{"compound": "V3Co20B6", "space_group": "No. 225", "system": "compare: mixture", "method": "BEEF-vdW against the same mixture relaxed again", "ΔE vs. competing-phase mixture (BEEF-vdW) [meV atom⁻¹]": 25}
{"compound": "ScZr3N4", "space_group": "No. 221", "system": "compare: mixture", "method": "BEEF-vdW against the same mixture relaxed again", "ΔE vs. competing-phase mixture (BEEF-vdW) [meV atom⁻¹]": -1}
{"compound": "Ag2SiS3", "space_group": "No. 14", "system": "compare: mixture", "method": "BEEF-vdW against the same mixture relaxed again", "ΔE vs. competing-phase mixture (BEEF-vdW) [meV atom⁻¹]": 9}
{"compound": "Ta2AlC MAX phase", "space_group": "P63/mmc", "system": "compare: mixture", "method": "BEEF-vdW against the same mixture relaxed again", "ΔE vs. competing-phase mixture (BEEF-vdW) [meV atom⁻¹]": -3}